Computed values

GGA-PBEsol gives the (010) surface of In3Al2P5 in C2/m (3.7 Å film) an ionization energy of 4.79 eV.
HISS predicts that the (110) surface plane of intermetallic Ta5Ru3 in #123 (film thickness 9.0 Å) has a density of states within about 0.2 eV of the Fermi level of 0.574 states/eV per atom.
r2SCAN+rVV10 gives the (100) surface plane of rhodium platinum germanide (RhPtGe2) in #31 (film thickness 9.1 Å) a density of states within about 0.2 eV of the Fermi level of 0.453 states/eV per atom.
r²SCAN predicts that a neutral In antisite on the Tl site in potassium thallium indium oxide (K2TlInO4) in #10 (32-site supercell, all Δμ = 0 relative to the elemental phases) has a formation energy of -2.55 eV.
BEEF-vdW predicts that a Cl dopant on a Te site (site 2 of 2) in palladium telluride (Pd13Te3) in #227 (substituted fraction x = 1/6) has a density of states within about 0.4 eV of the Fermi level of 0.636 states/eV per atom.
HSE gives a neutral Zr antisite on the Hf site (13-fold site) in intermetallic Hf3ZrRh2 in #123 (24-site supercell, all Δμ = 0 relative to the elemental phases) (remark: doubtful: it includes the strain energy of another functional's geometry) a formation energy of 0.02 eV.
HSE gives iron nickel boride (FeNi5B6) in #38 a density of states within about 0.4 eV of the Fermi level of 0.188 states/eV per atom, a spin polarisation near the Fermi level of 6.95 % and a largest spin moment on one atom of 2.294 μB.
HSE predicts that the (001) surface plane of zirconium indium nitride (Zr2InN) in #63 (film thickness 6.9 Å) has a density of states within about 0.2 eV of the Fermi level of 0.487 states/eV per atom.
r²SCAN gives the (010) surface plane of strontium arsenide (Sr3As2) in #71 (film thickness 8.9 Å) an electron affinity of 2.75 eV.
r2SCAN+SOC gives a Hf dopant on a Zr site (next to 6 P) in Zr4P3S in #166 (substituted fraction x = 1/16) (remark: doubtful: the cells may differ in a second way, such as a distortion that only some of them made, so their differences needn't come from the stated change) a density of states within about 0.4 eV of the Fermi level of 0.411 states/eV per atom.
PBEsol+DMFT predicts that a (001) slab of intermetallic Mn3Co2 (~9 Å slab cut parallel to the {11-21} planes of the hexagonal parent structure) has a largest lasting moment of a d shell in the paramagnet of 3.508 μB and a largest instantaneous moment of a d shell of 3.674 μB.
r²SCAN gives a neutral vacancy on the Sc sublattice in scandium rhodium aluminum boride (Sc2Rh5AlB2) in #127 (40-site supercell, all Δμ = 0 relative to the elemental phases) a formation energy of 4.00 eV.
GGA-PBEsol gives HfPdCuIn in F-43m a volume of 16.5 Å³ per atom.
SOGGA gives a Bi dopant on a Mo site (site 1 of 2) in molybdenum vanadium tin sulfide (Mo2VSnS8) in #156 (substituted fraction x = 1/6) (remark: doubtful: it includes the strain energy of another functional's geometry) a substitution energy of 4.67 eV.
HSE gives the (11-20) surface of BaAuSn in P63/mmc (4.7 Å film) (remark: doubtful: it includes the strain energy of another functional's geometry) a surface energy of 0.63 J/m².
SOGGA predicts that an As dopant on a S site (site 1 of 4) in CdHgSSe in #8 (substituted fraction x = 1/8) (remark: doubtful: it includes the strain energy of another functional's geometry) has a substitution energy of 1.63 eV.